| formula | space group | case | method | remark | result | experiment |
|---|---|---|---|---|---|---|
| CaSn₃F₁₂ | P2₁, No. 4 | - | DFT-r2SCAN | - | magnetic moment 0.00 μB/atom | - |
| K₂BeSiS₄ | P2/c, No. 13 | - | DFT-HSE06 | - | calculated least direct gap 4.38 eV | - |
| ErNi4P2 | P42/mnm | - | DFT-r2SCAN | - | shear modulus 86 GPa; Young's modulus 225 GPa | - |
| Cu₂S | P6₃22, No. 182 | - | DFT-r2SCAN | - | magnetic moment 0.00 μB/atom | - |
| Cs3CuMgSF4 | P21/m | - | DFT-r2SCAN | - | volume 26.9 Å³/atom | - |
| Dy₅Lu₃Ir₂In₂ | F4̄3m, No. 216 | - | DFT-PBEsol | - | shear modulus 35 GPa; Young's modulus 90 GPa | - |
| Ca₁₅Eu(O₂)₁₆ | C2, No. 5 | - | DFT-HSE06 | - | calculated band gap 2.11 eV | - |
| OsC₂O₂I₂ | P1̄, No. 2 | - | r2SCAN+rVV10 | - | volume 23.9 Å³/atom | - |
| β′-MoO₃ | P2₁/c, No. 14 | (101̄) face | r2SCAN+U | perhaps lowered by a distortion | surface energy 0.50 J/m2 | - |
| BaSe₃S₄ | P3, No. 143 | - | r2SCAN+rVV10 | - | formation energy -0.58 eV/atom | - |
| Rb₂LiCuMg₂Te₄ | C222, No. 21 | - | r2SCAN+rVV10 | - | formation energy -1.04 eV/atom | - |
| Ca₂MnVO₆ | P2₁/c, No. 14 | - | DFT-r2SCAN | - | shear modulus 103 GPa; Young's modulus 262 GPa | - |
| RbKPdTeO₅ | Pmmn, No. 59 | - | DFT-HSE06 | - | calculated least direct gap 3.52 eV | - |
| K2BaGa4Si8Te24 | P422 | - | r2SCAN+rVV10 | - | bulk modulus 16 GPa | - |
| ordered Sn₀.₅Ge₀.₅O₂ | P4̄2₁m, No. 113 | - | DFT-r2SCAN | - | volume 10.7 Å³/atom | - |
| LaSc₄O₆ | Cmcm, No. 63 | - | DFT-r2SCAN | - | volume 12.1 Å³/atom | - |
| Sc₁₂Hf₁₁WN₂₄ | P3̄m1, No. 164 | - | DFT-r2SCAN | - | shear modulus 182 GPa; Young's modulus 438 GPa | - |
| Zr₇Sn₂N₆ | R3̄m, No. 166 | - | DFT-r2SCAN | - | formation energy -1.59 eV/atom | - |
| Sc₄ZrC₄ | I4/m, No. 87 | dilute O impurity | DFT-r2SCAN | - | heat of solution of O on C's site -8.09 eV; heat of solution of O on C's site at saturation -1.25 eV; change of volume by one atom of O on C's site -2.7 Å³ | - |
| NaSn2I5 | Pbam | - | HSE06+D3 | - | volume 35.6 Å³/atom | - |
| ordered Rb₂SrTa₁.₅Nb₀.₅O₇ | Amm2, No. 38 | - | DFT-r2SCAN | - | magnetic moment 0.00 μB/atom | - |
| Ta₃₁CuC₃₂ | Pm3̄m, No. 221 | NM calculation | DFT-r2SCAN | - | density 14.17 g/cm³; cohesive energy 8.34 eV/atom; states at Fermi level 0.335 per eV per atom | - |
| WSi | P4/mmm, No. 123 | (110) face | DFT-r2SCAN | - | surface energy 2.54 J/m2 | - |
| Cr₂Ta₂S₇ | P3, No. 143 | (32̄1̄2) face | DFT-r2SCAN | - | surface energy 0.56 J/m2 | - |
| Ag₃NiF₆ | P2₁/c, No. 14 | - | r2SCAN+U | - | volume 13.4 Å³/atom | - |
| AgInS2 | R-3m | - | DFT-r2SCAN | - | density 5.97 g/cm³; energy above competing phases 44 meV/atom; cohesive energy 3.33 eV/atom | AgInS2 (chalcopyrite, I-42d): density 5 g/cm³ (X-ray) |
| rocksalt YN | - | - | DFT-HSE06 | - | magnetic moment 0.00 μB/atom | - |
| InGaS₃ | P6₁, No. 169 | (101̄1) face | DFT-r2SCAN | - | surface energy 0.44 J/m2 | - |
| Ba₉PbBi₁₆O₃₄ | P1, No. 1 | - | DFT-r2SCAN | - | density 7.67 g/cm³; energy above competing phases 79 meV/atom; cohesive energy 4.34 eV/atom | - |
| CdZn7P16 | Pc | - | r2SCAN+rVV10 | - | bulk modulus 78 GPa | - |
| CaY2Be2P4ON10 | Cmm2 | - | DFT-r2SCAN | - | density 3.98 g/cm³; energy above competing phases 37 meV/atom; cohesive energy 5.53 eV/atom | - |
| Be₃B₁₃N₁₅ | R3m, No. 160 | - | DFT-r2SCAN | - | shear modulus 281 GPa; Young's modulus 655 GPa | - |